Calculated properties

amorphous SiO2 with 4.1 OH/nm², full inhibitor layer of 1-hexene (bound by BuCHCH2 + H* → C6H13*), 1.45 nm² surface unit cell, packing density 3.4 molecules/nm² / r²SCAN+rVV10 (remark: one patch of a glass that a learned potential made; the slab has a lower form; this layer may not form) / highest occupied level of the slab (relative to vacuum) -6.47 eV / lowest unoccupied level of the slab (relative to vacuum) -0.82 eV
Si(100)-(2×1), with one H on each dimer atom, etch step F2(g) → F (on a further Si) + F (on a further Si), with the surface's Si-Si parted (the first reaction of F2 near the C-Si dimer bond of (*Si)2(*SiH)CH; C in place of the reacting Si atom), 1.18 nm² cell / r²SCAN+rVV10 (remark: its k-points omit Γ, so the gap may be too wide) / highest occupied level of the slab (before the step, relative to vacuum) -5.20 eV / lowest unoccupied level of the slab (before the step, relative to vacuum) -3.55 eV
β-Si3N4(0001) with 6.0 NH2 and 6.0 NH per nm², etch step (*N)2SnF2 + HF(g) + H2O(g) → (*N)SnF3···*NH + H2O(g) (HF adding across the Sn-N back bond, with H2O as the proton's relay; once the site has reacted with 1 HF; Sn in place of the reacting Si atom; the site also has a dative bond to *NH2), 1.50 nm² cell / r²SCAN+rVV10 / highest occupied level of the slab (before the step, relative to vacuum) -4.71 eV / lowest unoccupied level of the slab (before the step, relative to vacuum) -1.01 eV / change in the cell's outward dipole (at the transition state, from the surface before the step) -0.06 e Å